Computed values

When Ba3CuGa2(111) [C2/c] is calculated with DFT-r2SCAN, the E_surf is 0.5 J/m2. When the (100) surface of SnSiSe2 [Pmc21] is calculated with r²SCAN+rVV10, the E_surf is 0.4 J/m2. We ran DFT-r2SCAN on beta-AlF3(110) (remark: may be polar) and found that its E_surf is 2.8 J/m2. When the (001) surface of YFe2Si2 [I4/mmm] is calculated with DFT-r2SCAN, the E_surf is 2.0 J/m2.